## ordered Hf$_{0.5}$Ti$_{0.5}$O$_2$ (P2$_1$/c, monoclinic)
PBEsol results
shortest Ti nearest-neighbor distance: 1.938 Å

## Li3SbS4 (P-43m)
MACE-MPA-0+D3(BJ) (machine-learned potential) results
isotropic shear modulus μ (Hill approximation): 7.44 GPa
VRH-averaged elastic modulus E: 17.79 GPa
stiffness matrix element C11: 26.79 GPa
stiffness matrix element C12: 1.19 GPa
stiffness matrix element C44: 5.09 GPa
Hill-averaged Poisson ratio: 0.195

## silver tin antimonide Ag$_{12}$Sn$_3$Sb (Pmm2, orthorhombic)
PET-OMat-S (machine-learned potential) results
remark: without LO-TO splitting
highest phonon wavenumber at q = 0 (without LO–TO splitting): 137 cm^-1

## ordered Hf$_{0.5}$Ti$_{0.5}$NbC$_2$ (C2/m, monoclinic), biaxially strained by +1.2% in the (001) plane
MACE-MPA-0 (machine-learned potential) results
V/N: 11.6 Å³ per atom